Simulation summary

Calculations on the C40 titanium disilicide(0001) surface (film thickness 6.5 Å) with WC yield a D(E) averaged from about 0.2 eV below to about 0.2 eV above EF of 0.839 states/eV per atom.

Calculations on a neutral Au interstitial in ZrAu3 (Pmmn) (32-atom cell) with r2SCAN+D3(BJ)-ATM yield a D(E) averaged from about 0.4 eV below to about 0.4 eV above EF of 0.387 states/eV per atom.

With HSE12, we obtain for the (001) surface of Nb6Mo5Pt (Immm) (6.8 Å film) (remark: doubtful: it includes the strain energy of another functional's geometry) a surface energy per unit area of 3.4 J/m^2.

Calculations on MgPbP2 (I-42d) with PBEsol yield a formation energy from the elements of -0.1 eV atom⁻¹.

With mBEEF, we obtain for the TaCo4Al5(1 1 0) surface (P4/mmm) (film thickness 4.0 Å) (remark: doubtful: it includes the strain energy of another functional's geometry) a surface energy per unit area of 2.4 J/m^2.

Calculations on the Sr6MgAg(1 0 0) surface (I4/mmm) (film thickness 5.7 Å) with r²SCAN yield a workfunction of 2.5 eV.

With SevenNet-l3i5 (machine-learned potential), we obtain for Sb4As2S3 (C2/m) (remark: doubtful: it relaxed to a cell whose proportions differ from the given one's by over 8%) a bulk modulus K of 20 GPa.

With HSE06, we obtain for Fr2Sb2As (Fmmm) a volume of 50 Å³ per atom.